{"compound": "β-Ga₂O₃", "space_group": "C2/m, monoclinic", "system": "manganese substitutional on gallium (Mn_Ga), on the 4i site with 6 O neighbours at a mean 2.00 Å", "method": "hybrid DFT (HSE06)", "shortest Mn–O separation, defect charge +2 [Å]": 1.87, "Δr(Mn) from the lattice site, q = +2 [Å]": 0.05, "shortest Mn–O separation, defect charge +1 [Å]": 1.87, "Δr(Mn) from the lattice site, q = +1 [Å]": 0.04, "shortest Mn–O separation, defect charge 0 [Å]": 1.89, "Δr(Mn) from the lattice site, q = 0 [Å]": 0.01}